According to DD-PBE0, an interstitial N2 molecule in amorphous InGaZnO4 of low density (5.24 g/cm³) (mean over sites beside voids, Fermi level at the conduction band minimum, against N2 gas) (remark: a learned potential made the glass; not checked against measurements; without dispersion) has an E$_{form}$, charge state 0 of 0.11 eV. At the DD-PBE0 level, interstitial O in non-crystalline Ga-Zn oxide of metal ratio Ga:Zn = 2:1 (at a site where it rests at charge 0 as a peroxide ion, with O bonded to Ga at 1.94 Å, Ga at 1.96 Å, and O bonded to Ga at 1.89 Å, Zn at 2.33 Å, Fermi level at the conduction band minimum, against ½O2) (remark: a learned potential made the glass; not checked against measurements, and a related check on crystals missed; a single hole may be bound too weakly; one site in one model) shows an E$_{form}$, charge state -1 of -1.32 eV. At the HSE06 level, an O vacancy holding one H in amorphous In-Ga-Zn oxide (In:Ga:Zn = 3:1:2) (mean over 3 sites with 3 In + 1 Zn around the site, Fermi level at the conduction band minimum, against ½O2 and ½H2) (remark: a learned potential made the glass; not checked against measurements) shows an E$_{form}$, charge state +1 of 2.46 eV. At the DD-PBE0 level, N_O in amorphous In-Ga-Zn-O (In:Ga:Zn = 2:3:1) (where the host O had bonds of 1.98 Å to Ga and 2.14, 2.20 and 2.28 Å to In, Fermi level at the bottom of the conduction band, with respect to 1/2 N$_2$ and 1/2 O$_2$) (remark: a learned potential made the glass; not checked against measurements, and a related check on crystals missed; one site in one model) shows an E$_{form}$, charge state +1 of 5.69 eV and an E$_{form}$, charge state -1 of 3.18 eV. At the optB88-vdW//rev-vdW-DF2 level, atomic H adsorbed on Al-terminated θ-CuAl2(001) precovered with 9.6 Cl per nm² (periodic surface cell of 1.46 square nanometres) (remark: the same calculation in rev-vdW-DF2 missed its lab check on clean surfaces; the surface itself rearranges; the layer has a lower arrangement that the search missed; may include a further rebuilding of the surface) shows a reaction energy of formation from gaseous H$_2$ of -0.30 eV and a coverage-induced change in adsorption energy from the clean surface (positive if weaker) of -0.16 eV. At the RPBE//rev-vdW-DF2 level, CH$_3$NHCH on Co(0001) (remark: the same calculation in rev-vdW-DF2 missed its lab check) shows a formation energy referenced to gas-phase CH$_4$, NH$_3$ and H$_2$ of 3.07 eV. According to rev-vdW-DF2, the cyclo[C(CH$_3$)(NCH$_3$)N(CH$_3$)Si] surface species on iridium (111) (remark: this method missed its lab check) has a formation energy with CH$_4$(g), NH$_3$(g), SiH$_4$(g) and H$_2$(g) as reference species of 1.58 eV. At the r²SCAN+rVV10//rev-vdW-DF2 level, titanium–N(CH$_3$)$_2$ fragment on the Al-terminated Al$_3$Ti(110) surface (remark: the same calculation in rev-vdW-DF2 missed its lab check; the program warned about an electronic state) shows a formation energy taking Ti(s), CH$_4$(g), NH$_3$(g) and H$_2$(g) as the reference states of 1.06 eV. At the r²SCAN+rVV10//rev-vdW-DF2 level, the SiCl$_2$CH$_3$/HfSi(210) adsorption system (Si-terminated surface, crystal axes chosen so that b < c < a) (remark: the same calculation in rev-vdW-DF2 missed its lab check) shows a formation energy with CH$_4$(g), SiH$_4$(g), HCl(g) and H$_2$(g) as reference species of -3.21 eV. At the DD-PBE0 level, fluorine incorporated in place of oxygen in an amorphous In-Zn-O network (In-to-Zn ratio of 1 to 5) (E$_F$ at CBM, vs. ½F$_2$ and ½O$_2$, original O-site coordination: 1 Zn (1.98 Å) + 2 In (2.09, 2.10 Å)) (remark: a learned potential made the glass; not checked against measurements; one site in one model; includes a lasting rearrangement of the glass) shows an E$_{form}$, charge state -1 of -0.91 eV. According to RPBE//rev-vdW-DF2, AlH(acac) adsorbed on Ru(0001) (acac: acetylacetonate) (remark: the same calculation in rev-vdW-DF2 missed its lab check) has a formation energy taking Al(s), CH$_4$(g), H$_2$O(g) and H$_2$(g) as the reference states of 3.48 eV. At the rev-vdW-DF2 level, adsorbed CH$_2$OH on a molybdenum (110) surface already covered with 1.7 ethylbenzene molecules per square nanometer (1.75 nm² cell, PhEt: ethylbenzene) (remark: this method missed its lab check on clean surfaces; the search may have missed a lower arrangement of the layer) shows a formation energy referenced to gas-phase CH$_4$, H$_2$O and H$_2$ of 0.62 eV. At the HISS level, N on O's site in amorphous In-Ga oxide (In:Ga = 1:2) (at an O site originally bonded to Ga at 1.93 Å, Ga at 1.95 Å, Ga at 1.97 Å, In at 2.15 Å, Fermi level at the conduction band minimum, against ½N2 and ½O2) (remark: a learned potential made the glass; not checked against measurements, and a related check on crystals missed; one site in one model; may include the glass's own relaxation) shows an E$_{form}$, charge state -1 of 3.93 eV. At the DD-PBE0 level, oxygen interstitial (O_i) in amorphous Ga$_2$O$_3$ (peroxide configuration when the defect charge is 0, one O coordinated to Ga at 1.95 and 2.10 Å, the other to Ga at 1.93 and 2.01 Å, Fermi energy at the conduction band edge, relative to ½O$_2$) (remark: a learned potential made the glass; not checked against measurements, and a related check on crystals missed; one site in one model) shows an E$_{form}$, charge state 0 of 0.87 eV and an E$_{form}$, charge state -2 of -3.41 eV. At the r²SCAN+rVV10//rev-vdW-DF2 level, niobium–N(CH$_3$)$_2$ fragment on the Si-terminated NbSi$_2$(10$\bar{1}$2) surface (remark: the same calculation in rev-vdW-DF2 missed its lab check) shows a formation energy taking Nb(s), CH$_4$(g), NH$_3$(g) and H$_2$(g) as the reference states of 0.68 eV. At the r²SCAN+rVV10//rev-vdW-DF2 level, TaNBr$_4$ adsorbed on the N termination of epsilon-TaN(10$\bar{1}$1) (remark: the same calculation in rev-vdW-DF2 missed its lab check; some starts fell apart, so it may be short-lived) shows a formation energy taking Ta(s), HBr(g), NH$_3$(g) and H$_2$(g) as the reference states of -9.38 eV.